Calculated properties

| crystal | case | method | remark | result |
|---|---|---|---|---|
| a-Ga-Zn-O (cation ratio Ga:Zn = 2:1) | Ga atom (bonded to 4 O at 1.82 to 1.88 Å), defect-free, quenched sample 7 | LAK on r2SCAN geometries | such values missed their lab check; a learned potential made the glass | ⁷¹Ga quadrupolar coupling constant C_Q 13.6 MHz |
| a-Ga-Zn-O (cation ratio Ga:Zn = 1:1) | Ga atom (bonded to 4 O; 3.63 Å from the defect) at an O vacancy holding one H (charge +1; as H on metal; the missing O was bonded to 1 Ga and 2 Zn; nearest metals Zn at 2.0 Å, Ga at 2.1 Å, Zn at 2.3 Å, Ga at 2.9 Å and Ga at 3.2 Å) | LAK on r2SCAN geometries | such values missed their lab check; a learned potential made the glass | ⁷¹Ga quadrupolar coupling constant C_Q 11.4 MHz |
| amorphous InGaZnO_x (In/Ga/Zn molar ratio 3/2/1) | Ga atom (neighbours O at 1.83, 1.83 and 1.84 Å; H at 1.57 Å; nearest metal Ga at 2.96 Å; 1.57 Å from the defect) at interstitial H (charge -1; as H on metal; nearest metals Ga at 1.6 Å, Zn at 1.8 Å, Ga at 2.9 Å, Ga at 3.2 Å and In at 3.4 Å) | HSE06 on r2SCAN geometries | such values missed their lab check; a learned potential made the glass; usually not the lowest form at this charge | ⁷¹Ga quadrupolar coupling constant C_Q -12.1 MHz; EFG tensor asymmetry 0.77 |
| a-Ga-Zn-O (cation ratio Ga:Zn = 5:1) | Ga atom (bonded to 5 O; to 4 O without the defect; 2.71 Å from the defect) at interstitial H (charge -1; as a hydroxyl; nearest metals Zn at 2.3 Å, Ga at 2.3 Å, Ga at 2.4 Å, Ga at 2.7 Å and Ga at 3.0 Å) | LAK on r2SCAN geometries | such values missed their lab check; a learned potential made the glass; metals trap two of the electrons; includes a lasting rearrangement of the glass | ⁷¹Ga quadrupolar coupling constant C_Q -21.6 MHz |
| a-In-Ga-O (cation ratio In:Ga = 1:2) | Ga atom (bonded to 4 O; 3.25 Å from the defect) at an O vacancy (charge +2; the missing O was bonded to 1 In and 2 Ga; nearest metals Ga at 2.0 Å, Ga at 2.1 Å, In at 2.2 Å, Ga at 3.3 Å and Ga at 3.5 Å) | HSE06 on r2SCAN geometries | such values missed their lab check; a learned potential made the glass | ⁷¹Ga quadrupolar coupling constant C_Q 16.4 MHz |
| amorphous InGaZnO_x (In/Ga/Zn molar ratio 2/1/3) | Ga atom (bonded to 5 O at 1.89 to 2.07 Å), defect-free, quenched sample 5 | LAK on r2SCAN geometries | such values missed their lab check; a learned potential made the glass | ⁷¹Ga quadrupolar coupling constant C_Q 10.0 MHz |
| a-InGaZnO4 | Ga atom (bonded to 4 O; 2.92 Å from the defect) at an O vacancy holding one H (charge -1; as H on metal; the missing O was bonded to 1 In, 2 Ga and 1 Zn; nearest metals Zn at 1.9 Å, Ga at 1.9 Å, In at 2.5 Å, Ga at 2.9 Å and Ga at 3.1 Å) | HSE06 on r2SCAN geometries | such values missed their lab check; a learned potential made the glass; it may ionize in a larger cell; metals trap two of the electrons, and in HSE06 such forms are almost never as stable as charge +1; includes a lasting rearrangement of the glass | ⁷¹Ga quadrupolar coupling constant C_Q 17.4 MHz |
| a-Ga-Zn-O (cation ratio Ga:Zn = 1:2) | Ga atom (bonded to 4 O; 3.68 Å from the defect) at an O vacancy (charge +2; the missing O was bonded to 3 Zn; nearest metals Zn at 2.1 Å, Zn at 2.7 Å, Zn at 2.7 Å, Ga at 3.2 Å and Zn at 3.3 Å) | HSE06 on r2SCAN geometries | such values missed their lab check; a learned potential made the glass; includes a lasting rearrangement of the glass | ⁷¹Ga quadrupolar coupling constant C_Q 13.2 MHz |
| amorphous InGaZnO_x (In/Ga/Zn molar ratio 1/2/1) | Ga atom (bonded to 4 O; 3.38 Å from the defect) at interstitial H (charge +1; as a hydroxyl; nearest metals Zn at 2.4 Å, Ga at 2.4 Å, In at 2.6 Å, In at 2.6 Å and In at 2.7 Å) | LAK on r2SCAN geometries | such values missed their lab check; a learned potential made the glass | ⁷¹Ga quadrupolar coupling constant C_Q 17.0 MHz |
| a-In-Ga-O (cation ratio In:Ga = 3:1) | Ga atom (bonded to 4 O at 1.81 to 1.89 Å), defect-free, quenched sample 8 | LAK on r2SCAN geometries | such values missed their lab check; a learned potential made the glass | ⁷¹Ga quadrupolar coupling constant C_Q -17.7 MHz |
| amorphous InGaZnO_x (In/Ga/Zn molar ratio 10/1/1) | Ga atom (neighbours O at 1.80, 1.83 and 1.87 Å; H at 1.64 Å; nearest metal Zn at 3.12 Å; 1.64 Å from the defect) at an O vacancy holding one H (charge +1; as H on metal; the missing O was bonded to 3 In and 1 Ga; nearest metals Ga at 1.9 Å, In at 2.3 Å, In at 2.5 Å, In at 2.8 Å and In at 3.5 Å) | r2SCAN | such values missed their lab check; a learned potential made the glass | ⁷¹Ga quadrupolar coupling constant C_Q -8.6 MHz; EFG tensor asymmetry 0.49 |
| a-Ga2O3 | Ga atom (bonded to 4 O; 3.87 Å from the defect) at interstitial H (charge +1; as a hydroxyl; nearest metals Ga at 2.3 Å, Ga at 2.6 Å, Ga at 2.7 Å, Ga at 2.7 Å and Ga at 2.9 Å) | LAK on r2SCAN geometries | such values missed their lab check; a learned potential made the glass | ⁷¹Ga quadrupolar coupling constant C_Q -20.2 MHz |
| amorphous InGaZnO_x (In/Ga/Zn molar ratio 2/3/1) | Ga atom (bonded to 4 O; 3.83 Å from the defect) at an O vacancy holding one H (charge -1; as H on metal; the missing O was bonded to 1 In, 2 Ga and 1 Zn; nearest metals Ga at 1.6 Å, Ga at 1.8 Å, Zn at 2.5 Å, In at 2.8 Å and Ga at 3.3 Å) | r2SCAN | such values missed their lab check; a learned potential made the glass; metals trap two of the electrons, and in HSE06 such forms are almost never as stable as charge +1 | ⁷¹Ga quadrupolar coupling constant C_Q -22.6 MHz; EFG tensor asymmetry 0.72 |
| amorphous InGaZnO_x (In/Ga/Zn molar ratio 5/1/6) | Ga atom (bonded to 5 O; 3.58 Å from the defect) at an O vacancy with one H 2.5 Å away (charge -1; as H on metal; the missing O was bonded to 3 In; the metals nearest to the vacant site are In at 1.9 Å, In at 2.2 Å, In at 2.4 Å, In at 2.5 Å and Ga at 3.6 Å) | HSE06 on r2SCAN geometries | such values missed their lab check; a learned potential made the glass; it may ionize in a larger cell; metals trap two of the electrons, and in HSE06 such forms are almost never as stable as charge +1; includes a lasting rearrangement of the glass | ⁷¹Ga quadrupolar coupling constant C_Q -26.3 MHz |
| amorphous InGaZnO_x (In/Ga/Zn molar ratio 1/4/1) | Ga atom (neighbours O at 1.82, 1.87 and 1.94 Å; H at 1.57 Å; nearest metal Ga at 3.14 Å; 1.57 Å from the defect) at an O vacancy holding two H (charge +2; as one H on metal and a hydroxyl; the missing O was bonded to 2 Ga and 1 Zn; nearest metals Ga at 1.9 Å, Ga at 2.2 Å, Zn at 2.6 Å, Ga at 3.0 Å and Ga at 3.6 Å) | r2SCAN | such values missed their lab check; a learned potential made the glass; the sign means little, as η is near 1 | ⁷¹Ga quadrupolar coupling constant C_Q -23.1 MHz; EFG tensor asymmetry 0.90 |
| amorphous InGaZnO_x (In/Ga/Zn molar ratio 3/1/1) | Ga atom (bonded to 5 O; 3.75 Å from the defect) at interstitial H (charge -1; as H on metal; nearest metals Zn at 1.6 Å, Ga at 1.8 Å, In at 3.1 Å, In at 3.3 Å and In at 3.3 Å) | r2SCAN | such values missed their lab check; a learned potential made the glass; usually not the lowest form at this charge | ⁷¹Ga quadrupolar coupling constant C_Q -20.2 MHz; EFG tensor asymmetry 0.24 |